First-principles data

Crystal  Space group  Case  Functional  Remark  Result
slab model of the tetragonal ZrO₂ (101) surface (P42/nmc, free-standing, 6 cation layers)  -  hkl referred to a 3.6×3.6×5.2 Å cell, p(1×2) surface cell, clean surfaces, 2 La substituting Zr and 1 O vacancy per 91 Å², dopants in the topmost cation layer  one-shot HSE06 on r2SCAN+rVV10 orbitals and geometries  not checked against measurements  solution energy E_sol of La from hexagonal La₂O₃, with release of monoclinic ZrO₂ -1.457 eV per La
interstitial In in amorphous La₂O₃  -  mean over the most stable site of each cell  r²SCAN  not checked against measurements; a learned potential made the glass; charge or spin leaves the guest in some cells  donor level (+1/0) above Ev 2.98 eV
lithium aluminide  Fd3̄m, No. 227  defect formed when Cl substituted on the Al site rearranges  PBEsol + defect scattering theory  not checked against measurements; a host atom left its site as it relaxed  specific residual resistivity (dilute limit) 97.0 μΩ cm per at.%
SiH₃N(CH₃)₂* → N(CH₃)₂* + SiH₃* step on a mixed Co/Si-terminated CoSi(100) slab carrying 2.6 co-adsorbed acac per nm²  -  1.56 nm² cell, acac: acetylacetonate  RPBE//rev-vdW-DF2  it may split as it lands; only an estimate, as no saddle converged; the reactant is unbound in this method, so this means little  forward activation barrier from the adsorbed reactant 1.67 eV
bare InP(110)  -  N atom (in C6H18N3Sn; bonded to 2 C and Sn, and to In of the surface; one of 2 alike) of reacted Sn(NMe2)4 (split into C6H18N3Sn (on In) and C2H6N (on P)), coverage 0.68 per nm²  r2SCAN ΔSCF on r2SCAN+rVV10 geometries  not checked against measurements; other products may be lower  nitrogen 1s binding energy minus that of nitrogen bonded to 2 carbon atoms and one tin atom in gaseous Sn(NMe2)4 -0.41 eV; initial-state term of the nitrogen 1s core-level shift (CLS), taking nitrogen bonded to 2 C and Sn in an isolated Sn[N(CH₃)₂]₄ molecule as zero 1.42 eV; ΔEFS, final-state part of the N 1s CLS referenced to N bound to 2 C and Sn in gaseous Sn(N(CH3)2)4 -1.83 eV
distorted cubic TaN(100) without adsorbates  -  N atom (bonded to 2 C and Ta, and to Ta of the surface; N-C 1.47 Å, N-Ta 2.49 Å, N-surface Ta 2.23 Å) of intact adsorbed Ta(NMe2)5, surface concentration Γ = 0.65 nm⁻²  RPBE ΔSCF on r2SCAN+rVV10 geometries  not checked against measurements; the thin slab distorts; the surface is metastable, as it has a lower form; partly dissociated, with a bond stretched by over 18%; the slab is probably too thin, so it may be 0.4 eV off  core-level N 1s binding-energy shift (relative to N bonded to 2 C and Ta in gaseous Ta(NMe2)5, a mean over 5 such atoms, after adding the adsorbate-free surface's work function) -0.82 eV
5-layer stack of BN in Ab Bc Ca Ab Ba stacking  -  bottom-up stacking notation, uppercase anions  optB86b-vdW  not checked against measurements; this method probably binds layers somewhat too strongly  per-interface interlayer cohesive energy 25.47 meV/Å²
single platinum adatom on copper (110) subjected to 1.5% in-plane biaxial compression  -  -  r2SCAN+rVV10  this method missed its lab check on metal adatoms  atomic adsorption energy with respect to the isolated atom (negative means binding) -5.831 eV
reaction Mo(CH2CHCH2)Cp(CO)2* → MoCp(CO)2* + CH2CHCH2* on Mo(111)  -  -  r2SCAN+rVV10//rev-vdW-DF2  the same calculation in rev-vdW-DF2 missed its lab check; the barrier may be far too high, as the path may not begin at the reactant's lowest pose  forward activation barrier from the adsorbed reactant 1.44 eV
reaction CH₂CHCHCH₂* + O* → CH₂CHCHCH* + OH* on the Rh(100) surface  -  -  harmonic transition-state theory on optB88-vdW//rev-vdW-DF2  the same calculation in rev-vdW-DF2 missed its lab check on barriers  log10 of the site-normalized forward rate constant in s⁻¹ at unit coverages, 200 °C 0.8; log10 of the site-normalized forward rate constant in s⁻¹ at unit coverages, 300 °C 2.7; log10 of the site-normalized forward rate constant in s⁻¹ at unit coverages, 400 °C 4.1; log10 of the reverse rate constant in s⁻¹ at 300 °C, per site at unit coverages 3.4
zircon-type hafnium(IV) silicate  -  B dopant on a Si site adjacent to a N dopant on an O site, charge -1, spin 1/2, about Cs symmetry, nucleus: O with 1 Si at 1.62 Å and 2 Hf at 2.11 to 2.25 Å, 2.86 Å from the atom with the most spin, mean of 2 alike  HSE  -  isotropic part of the ¹⁷O hyperfine tensor -2.20 MHz; ¹⁷O anisotropic hfi parameter (A∥ − a)/2 -1.44 MHz; spin density integrated over the atom's Voronoi cell 0.007 electrons; PAW-sphere p spin population of the atom 0.005 electrons
surface reaction Al(C₂H₅)₃Cl* + NiCl* ⟶ Al(C₂H₅)₂Cl* + Ni(C₂H₅)Cl* on the Al-terminated NiAl(100) slab  -  -  r2SCAN+rVV10//rev-vdW-DF2  this method puts whole depositions too far uphill  reaction energy with each species adsorbed separately -0.88 eV